DFT results

pristine Ir(111), surface Ir atom (bonded to 9 Ir, and to Mo of the adsorbate; 0.2 Å above the adsorbate-free surface's top heavy atom) beside intact adsorbed MoF6, surface coverage 0.98 nm⁻²; PBEsol ΔSCF on r2SCAN+rVV10 geometries (remark: its lab check passed, but had no case like this; partly dissociated, with a bond stretched by over 18%); Ir 4f7/2 core-level binding energy relative to EF (calibrated against one experimental peak): 60.63 eV; EB(Ir 4f7/2) − EB(substrate Ir 4f7/2): -0.18 eV